Calculated properties

Q: What does LAK on r2SCAN+rVV10 geometries give for tellurium-doped 2H-MoSe2 (P63/mmc) at a doping level of 3.2×10²⁰ atoms/cm³ (1% Se-site substitution) (bulk layered structure, periodically repeated neutral impurities, r2SCAN+rVV10 lattice of the pure host, spin-orbit coupling not included) (remark: not checked against measurements)?
A: The dopant scattering potential for electrons (rms matrix element times cell volume, between states 0.76 Å⁻¹ apart and 0.00 eV from the band edge) is 7 eV Å³.

Task: estimate the DFT (r2SCAN) result for a free-standing 0.8 nm diameter [110] nanowire of OsAl (Pm-3m) (16 atoms per repeat, as Al8Os8).
Answer: share of the bulk's bonds lost in the ideal cut (bonds of up to 3.12 Å) 34 % and share of undercoordinated atoms in the ideal cut 88 %

Q: What does binary-encounter-Bethe (BEB) theory on G0W0 levels//ωB97X-D3(BJ) give for gaseous Sc(tBu)Cl2 (name: (tert-butyl)dichloroscandium) (remark: not checked against measurements)?
A: The peak total electron-impact ionization cross section is 22.4 Å² and the electron energy at the peak of the ionization cross section is 70 eV.

Task: estimate the G0W0@ωB97X-D3(BJ)//ωB97X-D3(BJ) result for gaseous CuO2 (name: copper dioxide) (remark: not checked against measurements; a ground state's spin is unsure).
Answer: binding energy of occupied level 1 (counted from the highest, with levels of like energy grouped) 10.9 eV, binding energy of occupied level 2 (counted from the highest, with levels of like energy grouped) 11.5 eV, binding energy of occupied level 3 (counted from the highest, with levels of like energy grouped) 12.1 eV, binding energy of occupied level 4 (counted from the highest, with levels of like energy grouped) 12.3 eV, binding energy of occupied level 5 (counted from the highest, with levels of like energy grouped) 12.5 eV and binding energy of occupied level 6 (counted from the highest, with levels of like energy grouped) 12.8 eV